{"formula": "a-InGaZnO₄ model prepared by cooling at 3 K/ps", "case": "In atom (bonded to 5 O at 2.03 to 2.27 Å), pristine structure from quench run 3", "xc": "LAK on r²SCAN geometries", "remark": "such values missed their lab check, which had only other elements; a learned potential made the glass", "nuclear quadrupole interaction constant C_Q(¹¹⁵In) [MHz]": -316}